r²SCAN run on CdMg4O6Zn (space group Pm, monoclinic) finished: shortest distance from Mg to its first shell of neighbours = 2.069 Å, longest distance from Mg to its first shell of neighbours = 2.180 Å
GGA-PBEsol run on Mg3N8W2Zn3 (space group Pm, monoclinic) finished: shortest distance from Mg to its first shell of neighbours = 2.054 Å, longest distance from Mg to its first shell of neighbours = 2.113 Å
GGA-PBEsol run on Rb2Mg8YLuSb8 (space group C2/m) finished: shortest distance from Mg to its first shell of neighbours = 2.789 Å, longest distance from Mg to its first shell of neighbours = 3.330 Å
r²SCAN run on CdMgO3Zn (space group P21, monoclinic) finished: shortest distance from Mg to its first shell of neighbours = 1.952 Å, longest distance from Mg to its first shell of neighbours = 1.986 Å
GGA-PBE run on MgMnN3Zn (space group Cc, monoclinic) finished: shortest distance from Mg to its first shell of neighbours = 2.082 Å, longest distance from Mg to its first shell of neighbours = 2.119 Å
r²SCAN run on Ge2MgN4Sn (space group Cm, monoclinic) finished: shortest distance from Mg to its first shell of neighbours = 2.056 Å, longest distance from Mg to its first shell of neighbours = 2.114 Å
GGA-PBE run on Mg5Se2Te3 (space group C2/m) finished: shortest distance from Mg to its first shell of neighbours = 2.719 Å, longest distance from Mg to its first shell of neighbours = 3.059 Å
GGA-PBEsol run on Mg5In2 (space group C2/m) finished: shortest distance from Mg to its first shell of neighbours = 2.927 Å, longest distance from Mg to its first shell of neighbours = 3.760 Å
GGA-PBEsol run on La2MgO6Ti (space group P21/c, monoclinic) finished: shortest distance from Mg to its first shell of neighbours = 2.060 Å, longest distance from Mg to its first shell of neighbours = 2.068 Å